Computed values

| crystal | space group | case | method | remark | result |
|---|---|---|---|---|---|
| product complex of the gas-phase ligand exchange BCl3 + Al(N(CH3)2)3 → BCl2N(CH3)2 + Al(N(CH3)2)2Cl | - | spin-zero state | ωB97M-V//ωB97X-D3(BJ) | not checked against measurements | H<sub>rel</sub> (298 K, separated reactants as zero) -308.8 kJ mol⁻¹ |
| clean Ru(0001) | - | reaction Hf(NMe2)4 → C8H23HfN4* + H* (by C-H scission; Hf(NMe2)4 = tetrakis(dimethylamido)hafnium) at a full inhibitor layer of ethanethiol (bound by EtSH → C2H5S* + ½ H2; 6.3 per nm²), less one molecule per cell,, 1.57 nm² slab cell, gas phase at 10 Pa | transition-state theory on r²SCAN+rVV10 | not checked against measurements; a product has no bond to the surface, and might desorb; with estimated vibrations | log10(k<sub>rev</sub>/s⁻¹) at 250 °C 7.2 |
| gaseous CH3 | - | name: methyl radical | CCSD(T)//ωB97X-D3(BJ) | - | ionization energy (adiabatic) 9.81 eV; EA_ad 0.05 eV |
| amorphous In-Zn-O with In:Zn = 5:1 | - | H atom (of a hydroxyl; nearest O at 1.012 and 1.64 Å; its O has In at 2.14 Å (which has 5 O), Zn at 2.46 Å (5 O), In at 2.48 Å (6 O), In at 2.52 Å (6 O)) at interstitial H (charge -1; as a hydroxyl; nearest metals In at 2.6 Å, In at 2.7 Å, In at 2.8 Å, In at 2.9 Å and In at 2.9 Å) | HSE06 on r²SCAN geometries | such values missed their lab check, which had only other elements; a learned potential made the glass; it may ionize in a larger cell; metals trap two of the electrons, and in HSE06 such forms are almost never as stable as charge +1; includes a lasting rearrangement of the glass | ²H quadrupolar coupling constant (C_Q) 0.168 MHz; electric field gradient asymmetry parameter 0.07 |
| OH-terminated wurtzite ZnO(0001) (5.6 bridging OH nm⁻²) | - | band of the O-H stretch of OH bonded to Mo and Zn (one mode per cell) at the reacting site after the step O-H* + MoO2Cl2 → O-MoO2Cl* + HCl, A<sub>cell</sub> = 1.1 nm² | r²SCAN+rVV10 | not checked against measurements; the slab has an unscreened polarization field; the product may have lower forms | infrared intensity per cell for polarization perpendicular to the surface 0.3 km/mol |
| SiH<sub>2</sub>OH* → SiHOH* + H* on the Si-terminated tetragonal MoSi<sub>2</sub>(112) surface | - | - | r²SCAN+rVV10//rev-vdW-DF2 | the same calculation in rev-vdW-DF2 missed its lab check; the barrier may be too low, as DFT didn't follow the whole path | E<sub>a</sub> from the adsorbed reactant 0.74 eV |
| amorphous InGaZnO_x (In/Ga/Zn molar ratio 3/1/2) | - | O atom (bonded to 1 In, 1 Ga and 1 Zn; 3.92 Å from the defect) at an O vacancy holding one H (charge -1; as H on metal; the missing O was bonded to 3 In; nearest metals In at 1.5 Å, In at 2.2 Å, Ga at 2.5 Å, In at 2.7 Å and In at 3.5 Å) | r²SCAN | such values missed their lab check; a learned potential made the glass; it may ionize in a larger cell; metals trap two of the electrons, and in HSE06 such forms are almost never as stable as charge +1; includes a lasting rearrangement of the glass | ¹⁷O quadrupole coupling constant (C_Q) 5.21 MHz; electric field gradient asymmetry parameter 0.66 |
| diamond-cubic Ge | Fd-3m | Te on Ge's site, charge +2, no free-carrier scattering, 1e20 defects/cm³ | r²SCAN + T-matrix and Boltzmann transport | this method missed its lab check on dopants that give free carriers | relative decrease in lattice thermal conductivity κ<sub>L</sub> at 300 K 28 %; additional thermal resistivity at 300 K 6.4 m K/kW |